Simulation summary

We ran PBE on a nanosheet of ZrSSe (two layers, turned 180°, Se over S) and found that its calculated direct gap Eg,dir is 0.974 eV.
We ran rev-vdW-DF2 on a nanosheet of MoSeTe (two layers, turned 180°, Te over Se) and found that its calculated direct gap Eg,dir is 0.682 eV.
We ran HSE06@PBE on a sheet of MoTe2 (two layers, turned 180°, Te over a hollow) (remark: doubtful: the step to a band edge, which was taken from another method's bands, may not hold here) and found that its calculated direct gap Eg,dir is 1.604 eV.
When a sheet of SnS2 (two layers, turned 180°, S over S) is calculated with HSEsol, the calculated direct gap Eg,dir is 2.492 eV.